1. IrPt6CuSi4 [P-43m, no. 215]: r²SCAN bulk modulus B0 220 GPa
2. Ti4N3 [Cmmm]: r²SCAN bulk modulus B0 240 GPa
3. Nb2S3 [P6322, no. 182], (0001) face: r²SCAN specific surface energy 1.14 J/m^2
4. Cs2Hg3C22 [P2/m, no. 10]: r²SCAN bulk modulus B0 90 GPa
5. MgGa2Te4 [I-4, no. 82]: r²SCAN density 4.89 g/cm3, E_compound − E_competing phases -7 meV atom⁻¹, atomization energy per atom 2.95 eV/atom
6. Y2Mo4O15 [P21/c, no. 14]: r²SCAN net magnetic moment μ 0.00 μB per atom
7. Cu5O5N [P-1]: r²SCAN+U+rVV10 ΔHf -0.64 eV/atom
8. CdZnGaAsS2 [P3m1, no. 156]: r²SCAN bulk modulus B0 69 GPa
9. BaSi [P212121, no. 19]: r²SCAN density 4.38 g/cm3, E_compound − E_competing phases 54 meV atom⁻¹, atomization energy per atom 3.83 eV/atom; vs observed: BaSi (Cmcm): density 4.433 g/cm³ (X-ray)
10. Zn3BeS4 [P-43m]: r²SCAN+rVV10 average volume per atom 18.0 Å³ per atom
11. CoPt3Sn4 [Cmce, no. 64]: r²SCAN net magnetic moment μ 0.00 μB per atom
12. Ag2CdSiS4 [I-42m]: r²SCAN ΔHf -0.56 eV/atom